Calculated properties

[DFT-PBEsol] orthorhombic PdK2Se2 (space group Cmc21): energy of formation = -0.88 eV/atom